Computed values

When Co3Fe4 (space group I4/mmm) is calculated with DFT (r2SCAN), the a-axis length is 2.836 angstrom, the lattice constant c is 19.98 angstrom, the density is 8.271 g/cm^3, the average nearest-neighbour interatomic distance is 2.453 angstrom and the closest atom–atom distance is 2.451 angstrom. We ran HSE06+D3(BJ) on a neutral platinum-on-selenium antisite (site 2 of 3) in ordered PtSSe0.6Te0.4 (space group P3m1) (45-atom supercell, referenced to the pure elements) (remark: doubtful: it includes the strain energy of another functional's geometry) and found that its formation energy is 1.41 eV. When F substituting for N in PtN2 (space group Pa-3) (1 in 16) is calculated with hybrid DFT (HSE06) (remark: doubtful: the moment doesn't fit the electron count, so bands are partly filled on this k-mesh), the computed widest band gap in the vicinity of the Fermi level is 0.545 eV, the computed gap between the highest occupied and lowest unoccupied levels is 0.000 eV, the total spin magnetic moment of the cell is 1.5 Bohr magnetons and the maximum local spin moment is 0.635 Bohr magnetons. We ran MACE-MPA-0 (machine-learned potential) on Au4Ga2In (space group R-3m) (remark: doubtful: the cell is unstable against strain in DFT) and found that its elastic stiffness coefficient c11 is 66.89 GPa, its elastic stiffness coefficient c12 is 83.03 GPa, its elastic stiffness coefficient c13 is 66.75 GPa, its elastic stiffness coefficient c33 is 89.25 GPa and its elastic stiffness coefficient c44 is 16.57 GPa. When a neutral Ni vacancy (11-fold site) in Fe2Ni7 (space group P-62m) (27-atom cell, Ni-rich) is calculated with DFT (PBEsol), the formation energy is 1.58 eV. We ran DFT (r2SCAN) on the (001) face of GaIn6Mg5 (space group Immm) (film thickness 6.7 Å) and found that its workfunction is 4.01 eV. We ran MS1 on a gold atom occupying a palladium lattice site in Ga5Pd (space group I4/mcm) (1 out of 4) (remark: doubtful: it includes the strain energy of another functional's geometry) and found that its energy of substitution is 1.17 eV. We ran DFT (LDA) on a bismuth atom occupying a sulfur lattice site (site 4 of 4) in Hf2S4Se2Sn (space group P3m1) (1 out of 16) and found that its computed gap between the highest occupied and lowest unoccupied levels is 0.000 eV. When a carbon atom occupying a nitrogen lattice site (site 3 of 3) in B2CaH13N3 (space group P21/c) (1 out of 12) is calculated with rVV10 (remark: doubtful), the computed widest band gap in the vicinity of the Fermi level is 2.679 eV. When the (11-20) face of CoPdSi4 (space group R-3m) (film thickness 5.8 Å) is calculated with DFT (r2SCAN) (remark: doubtful: the cell's symmetry or starting geometry may have kept it from a lower structure), the workfunction is 4.89 eV. We ran hybrid DFT (HSE06) on the (100) face of RhV (space group Cmmm) (film thickness 17.3 Å) and found that its workfunction is 4.60 eV. When HfMgNiZn (space group F-43m) is calculated with hybrid DFT (HSE06), the D(E) averaged from about 0.2 eV below to about 0.2 eV above E_F is 0.408 states/eV per atom and the Fermi-surface average of v_F is 5.148 10⁵ m/s.